{"compound": "Sc5Bi", "space_group": "Cmmm", "method": "PBEsol", "remark": "without LO-TO splitting", "maximum zone-center phonon frequency (no LO-TO splitting) [1/cm]": 216}
{"compound": "Ta2MoO6", "space_group": "P42/mnm", "method": "PBEsol", "remark": "without LO-TO splitting", "maximum zone-center phonon frequency (no LO-TO splitting) [1/cm]": 794}
{"compound": "SnBa4F10", "space_group": "I4/m", "method": "SevenNet-l3i5 (machine-learned potential)", "remark": "without LO-TO splitting", "maximum zone-center phonon frequency (no LO-TO splitting) [1/cm]": 301}
{"compound": "AlFe5V4", "space_group": "P4/mmm", "method": "PET-OMat-S (machine-learned potential)", "remark": "without LO-TO splitting", "maximum zone-center phonon frequency (no LO-TO splitting) [1/cm]": 376}
{"compound": "Sn2AgRh2", "space_group": "P4/mbm", "method": "PBEsol", "remark": "without LO-TO splitting", "maximum zone-center phonon frequency (no LO-TO splitting) [1/cm]": 252}
{"compound": "GaZn2Au", "space_group": "P4/mmm", "method": "PET-MAD-S 1.6 (machine-learned potential)", "remark": "without LO-TO splitting", "maximum zone-center phonon frequency (no LO-TO splitting) [1/cm]": 224}
{"compound": "Ga3Co4Hf2", "space_group": "C2/m", "method": "PBEsol", "remark": "without LO-TO splitting", "maximum zone-center phonon frequency (no LO-TO splitting) [1/cm]": 273}
{"compound": "Hf2Y2N3", "space_group": "C2/m", "method": "PBEsol", "remark": "without LO-TO splitting", "maximum zone-center phonon frequency (no LO-TO splitting) [1/cm]": 562}
{"compound": "PtTa4", "space_group": "I4/m", "method": "PBEsol", "remark": "without LO-TO splitting", "maximum zone-center phonon frequency (no LO-TO splitting) [1/cm]": 195}
{"compound": "Sn2GaSb", "space_group": "I-42d", "method": "PBEsol", "remark": "without LO-TO splitting", "maximum zone-center phonon frequency (no LO-TO splitting) [1/cm]": 223}
{"compound": "Ni5Si", "space_group": "Cmmm", "method": "PET-OMat-S (machine-learned potential)", "remark": "without LO-TO splitting", "maximum zone-center phonon frequency (no LO-TO splitting) [1/cm]": 319}
{"compound": "VPd6Cu5", "space_group": "Cmmm", "method": "PET-OMat-S (machine-learned potential)", "remark": "without LO-TO splitting", "maximum zone-center phonon frequency (no LO-TO splitting) [1/cm]": 227}